Calculated properties

- CsOH·2H2O [Pca21, No. 29]: r²SCAN shortest O–H distance 0.97 Å, shortest Cs–O distance 3.00 Å
- Ag2AlS3 [Imm2]: r²SCAN C44 21.0 GPa, C55 22.3 GPa, C66 7.0 GPa
- CaLa4S5 [I4/m, No. 87]: r2SCAN+rVV10 ratio of absorption cross-section to particle volume for a small sphere suspended in water at wavelengths of 400 to 700 nm 35 μm²/μm³, ratio of absorption cross-section to particle volume for a small sphere suspended in water at wavelengths of 700 to 1350 nm 21 μm²/μm³
- ZnHf(SO4)3 [R3c, No. 161]: r²SCAN ΔE(VB1–VB2) 0.00 eV
- TlH2I3 [C2/c]: r2SCAN+rVV10 mean Bader atomic volume of thallium 34.7 Å³, mean Bader atomic volume of hydrogen 5.7 Å³, mean Bader atomic volume of iodine 46.6 Å³
- MnNiAs [F-43m, No. 216]: r²SCAN shortest Mn–Ni distance 2.43 Å, shortest Ni–As distance 2.43 Å
- C12H16N6O2 [C2/c, No. 15]: r2SCAN+rVV10 theoretical Eg (direct) 3.14 eV
- La4Cu3O4S4 [I-42m, No. 121]: r²SCAN n(La 5d) per atom summed over filled states 1.3, lanthanum 5d band centre (filled states only, Fermi level at zero) -3.40 eV, n(La 4f) per atom summed over filled states 0.2, lanthanum 4f band centre (filled states only, Fermi level at zero) -2.47 eV, n(Cu 3d) per atom summed over filled states 9.7, copper 3d band centre (filled states only, Fermi level at zero) -2.10 eV
- C11H17N5S2 [P-1, No. 2]: r2SCAN+rVV10 shifted to the HSE06 gap n(589 nm) at 44° from the a axis 1.65, n(589 nm) at 32° from the b axis 1.85, n (λ = 589 nm, E at 41° to c) 2.33
- Nb12MoSn3 [Pmmm, No. 47]: r²SCAN spectral extent of optical hyperbolicity 0.00 eV, average interband dielectric loss factor ε″ over the 800–2500 nm band 65
- CdGaSbSe [R3m, No. 160]: r2SCAN+rVV10 shifted to the HSE06 gap refractive index perpendicular to the c axis at 589 nm 3.44, refractive index nc at 589 nm 3.42
- CaCuScTe3 [Pnma, No. 62]: r2SCAN+rVV10 formation energy -1.24 eV atom⁻¹